Computed values

Q: What does HSE06 ΔSCF on r2SCAN+rVV10 geometries give for a surface Mg atom (bonded to 5 O, and to F of the adsorbate; 0.1 Å above the adsorbate-free surface's top heavy atom; one of 4 alike) beside intact adsorbed WF6 on bare MgO(100) (coverage 0.71 per nm²) (remark: its lab check passed, but had no case like this; a bond of the surface opens)?
A: The Mg 2p3/2 CLS relative to the substrate component is 0.88 eV.